Simulation summary

amorphous phase of In-Ga-Zn-O with 2:3:1 cation stoichiometry, Ga atom (with a share of the trapped electrons; neighbours O at 1.87, 1.88 and 1.97 Å; nearest metal In at 2.67 Å; 1.79 Å from the defect) at an O vacancy holding one H (charge -1; as H on metal; the missing O was bonded to 1 In and 2 Ga; nearest metals In at 1.8 Å, Ga at 1.8 Å, Ga at 2.4 Å, Zn at 2.8 Å and In at 2.9 Å) by LAK ΔSCF on r²SCAN geometries (remark: not checked against measurements; a learned potential made the glass; metals trap two of the electrons, and in HSE06 such forms are almost never as stable as charge +1; without the cell's charged background, about 0.2 eV higher per unit of positive charge) => core-level Ga 2p binding-energy shift (relative to its element's mean in the defect-free film) -0.24 eV
Al2O3/GaN(0001) stack, Ga atom (bonded to 1 H at 1.65 Å and 3 N at 1.93 to 1.95 Å; bonded to the added H; 0.9 Å into the GaN from the interface at the Ga face (0001) of GaN) at an O vacancy with added H (charge +1; 0.7 Å into the amorphous Al2O3 from the interface at the Ga face (0001) of GaN) in a stack by r²SCAN ΔSCF on HSE06 geometries (remark: atoms' shifts narrowly missed their lab check; one small model of the interface; the glass has partly ordered) => core-level Ga 2p binding-energy shift (relative to the same atom without the defect) 0.42 eV
amorphous Ga-Zn oxide (Ga:Zn = 2:1), Ga atom (neighbours O at 1.82, 1.85, 1.89 and 1.92 Å; nearest metal Zn at 2.63 Å; 2.88 Å from the defect) at interstitial H (charge +1; as a hydroxyl; nearest metals Ga at 2.4 Å, Ga at 2.4 Å, Ga at 2.6 Å, Ga at 2.9 Å and Ga at 2.9 Å) by r²SCAN ΔSCF (remark: not checked against measurements; a learned potential made the glass; includes a lasting rearrangement of the glass; without the cell's charged background, about 0.2 eV higher per unit of positive charge) => core-level Ga 2p binding-energy shift (relative to its element's mean in the defect-free film) 0.22 eV
amorphous Ga2O3, Ga atom (neighbours O at 1.85, 1.92, 1.92, 1.97 and 2.22 Å; nearest metal Ga at 2.95 Å; 3.56 Å from the defect) at an O vacancy (charge +2; the missing O was bonded to 3 Ga; nearest metals Ga at 1.6 Å, Ga at 2.1 Å, Ga at 2.2 Å, Ga at 3.1 Å and Ga at 3.3 Å) by LAK ΔSCF on r²SCAN geometries (remark: not checked against measurements; a learned potential made the glass; includes a lasting rearrangement of the glass; without the cell's charged background, about 0.2 eV higher per unit of positive charge) => core-level Ga 2p binding-energy shift (relative to its element's mean in the defect-free film) 0.31 eV
amorphous In-Ga-Zn oxide (In:Ga:Zn = 2:1:3), Ga atom (with a share of the trapped electrons; neighbours O at 1.88, 2.00, 2.08 and 2.13 Å; nearest metal In at 2.86 Å; 1.88 Å from the defect) at an O vacancy holding one H (charge -1; as H on metal; the missing O was bonded to 2 In and 1 Ga; nearest metals In at 1.9 Å, Ga at 1.9 Å, In at 2.4 Å, Zn at 2.6 Å and Zn at 3.3 Å) by r²SCAN ΔSCF (remark: not checked against measurements; a learned potential made the glass; it may ionize in a larger cell; metals trap two of the electrons, and in HSE06 such forms are almost never as stable as charge +1; without the cell's charged background, about 0.2 eV higher per unit of positive charge) => core-level Ga 2p binding-energy shift (relative to its element's mean in the defect-free film) -0.57 eV
amorphous phase of In-Ga-Zn-O with 2:1:1 cation stoichiometry, Ga atom (with a share of the trapped electrons; neighbours O at 1.84, 1.87 and 1.88 Å; nearest metal In at 2.64 Å; 1.71 Å from the defect) at an O vacancy with one H 2.3 Å away (charge -1; as H on metal; the missing O was bonded to 1 In and 2 Ga; the metals nearest to the vacant site are Ga at 1.7 Å, In at 1.7 Å, Ga at 2.2 Å, Zn at 3.2 Å and In at 3.2 Å) by LAK ΔSCF on r²SCAN geometries (remark: not checked against measurements; a learned potential made the glass; it may ionize in a larger cell; metals trap two of the electrons, and in HSE06 such forms are almost never as stable as charge +1; without the cell's charged background, about 0.2 eV higher per unit of positive charge) => core-level Ga 2p binding-energy shift (relative to its element's mean in the defect-free film) -0.44 eV
cubic gallium monoarsenide, Si on the As site next to a Li interstitial defect, charge 0, atom: Ga with 1 Si at 2.42 Å, 3 As at 2.46 to 2.52 Å and 1 Li at 2.80 Å, 2.4 Å from the defect by r²SCAN ΔSCF (remark: such values missed their lab check, which had only other elements; one k-point can split like atoms by about 0.3 eV) => core-level Ga 2p binding-energy shift (relative to the perfect crystal) -0.25 eV, initial-state part of the Ga 2p shift (relative to the perfect crystal) -0.20 eV, final-state (screening) part of the Ga 2p shift (relative to the perfect crystal) -0.05 eV
MgO in Fm-3m, B on Mg's site next to Ga on Mg's site, charge 0, atom: Ga with 4 O at 1.87 to 2.42 Å and 1 B at 1.91 Å, part of the defect by r²SCAN ΔSCF (remark: such values missed their lab check, which had only other elements) => core-level Ga 2p binding-energy shift (relative to Ga on Mg's site at charge +1) -0.96 eV, initial-state part of the Ga 2p shift (relative to Ga on Mg's site at charge +1) -0.51 eV, final-state (screening) part of the Ga 2p shift (relative to Ga on Mg's site at charge +1) -0.45 eV
amorphous oxide of Ga and Zn in the atomic ratio 1:1, Ga atom (with a share of the trapped electrons; neighbours O at 1.80 and 1.90 Å; H at 2.14 Å; nearest metal Zn at 2.35 Å; 1.85 Å from the defect) at an O vacancy holding one H (charge -1; as H on metal; the missing O was bonded to 2 Ga and 1 Zn; nearest metals Ga at 1.8 Å, Ga at 1.8 Å, Zn at 2.4 Å, Zn at 3.0 Å and Zn at 3.3 Å) by r²SCAN ΔSCF (remark: not checked against measurements; a learned potential made the glass; metals trap two of the electrons; without the cell's charged background, about 0.2 eV higher per unit of positive charge) => core-level Ga 2p binding-energy shift (relative to its element's mean in the defect-free film) -0.54 eV
pseudomorphic Al0.25Ga0.75N on GaN(0001), Ga atom (bonded to 1 H at 1.83 Å and 4 N at 1.97 to 2.03 Å; bonded to the added H; 6.1 Å into the GaN from the interface at the Ga face (0001) of GaN) at interstitial H (charge -1; 5.5 Å into the GaN from the interface at the Ga face (0001) of GaN) in a stack by r²SCAN ΔSCF on HSE06 geometries (remark: atoms' shifts narrowly missed their lab check; one small model of the interface; the alloy is an ordered stand-in) => core-level Ga 2p binding-energy shift (relative to the same atom without the defect) -0.70 eV
amorphous phase of In-Ga-Zn-O with 3:1:1 cation stoichiometry, Ga atom (neighbours O at 1.81, 1.82, 1.89 and 1.95 Å; nearest metal In at 3.00 Å), defect-free, quenched sample 6 by LAK ΔSCF on r²SCAN geometries (remark: not checked against measurements; a learned potential made the glass) => core-level Ga 2p binding-energy shift (relative to its element's mean in the defect-free film) 0.36 eV
amorphous In-Ga-Zn oxide (In:Ga:Zn = 1:2:1), Ga atom (neighbours O at 1.79, 1.85, 1.85 and 2.00 Å; nearest metal Ga at 2.84 Å; 3.05 Å from the defect) at an O vacancy (charge +2; the missing O was bonded to 1 In and 2 Ga; nearest metals Ga at 2.0 Å, In at 2.4 Å, Ga at 3.0 Å, Ga at 3.1 Å and Ga at 3.2 Å) by r²SCAN ΔSCF (remark: not checked against measurements; a learned potential made the glass; without the cell's charged background, about 0.2 eV higher per unit of positive charge) => core-level Ga 2p binding-energy shift (relative to its element's mean in the defect-free film) 0.23 eV
a-Al2O3 on a-In3GaZn2O8, Ga atom (bonded to 4 O at 1.89 to 2.01 Å and 1 F at 1.95 Å; bonded to the added F; 1.1 Å into the amorphous In3GaZn2O8 from the interface) at an O vacancy with added 2 F (charge 0; 0.7 Å into the amorphous In3GaZn2O8 from the interface) in a stack by r²SCAN ΔSCF on HSE06 geometries (remark: atoms' shifts narrowly missed their lab check; one small model of the interface) => core-level Ga 2p binding-energy shift (relative to the mean line inside the amorphous In3GaZn2O8 without the defect) 0.70 eV
low-density amorphous InGaZnO4 (5.53 g/cm³), Ga atom (neighbours O at 1.84, 1.84, 1.84 and 1.85 Å; nearest metal Zn at 2.98 Å; 3.2 Å from the defect) at interstitial H (charge +1; as a hydroxyl; nearest metals In at 2.7 Å, In at 2.8 Å, In at 3.0 Å, Ga at 3.2 Å and Ga at 3.3 Å) by r²SCAN ΔSCF (remark: not checked against measurements; a learned potential made the glass; includes a lasting rearrangement of the glass; without the cell's charged background, about 0.2 eV higher per unit of positive charge) => core-level Ga 2p binding-energy shift (relative to its element's mean in the defect-free film) 0.09 eV
a-Al2O3 on a-InGa3Zn2O8, Ga atom (bonded to 4 O at 1.85 to 1.92 Å and 1 H at 1.95 Å; bonded to the added H; 1.0 Å into the amorphous InGa3Zn2O8 from the interface) at an O vacancy with added 2 H (charge +2; 0.1 Å into the amorphous Al2O3 from the interface) in a stack by HSE06 ΔSCF (remark: atoms' shifts narrowly missed their lab check; one small model of the interface; includes a wider rearrangement of the stack) => core-level Ga 2p binding-energy shift (relative to the mean line inside the amorphous InGa3Zn2O8 without the defect) 0.60 eV
amorphous oxide of Ga and Zn in the atomic ratio 1:2, Ga atom (neighbours O at 1.80, 1.84 and 1.85 Å; H at 1.68 Å; nearest metal Zn at 2.93 Å; 1.68 Å from the defect) at an O vacancy holding one H (charge +1; as H on metal; the missing O was bonded to 1 Ga and 2 Zn; nearest metals Ga at 1.8 Å, Zn at 1.9 Å, Zn at 2.6 Å, Zn at 3.4 Å and Ga at 3.4 Å) by LAK ΔSCF on r²SCAN geometries (remark: not checked against measurements; a learned potential made the glass; without the cell's charged background, about 0.2 eV higher per unit of positive charge) => core-level Ga 2p binding-energy shift (relative to its element's mean in the defect-free film) 0.10 eV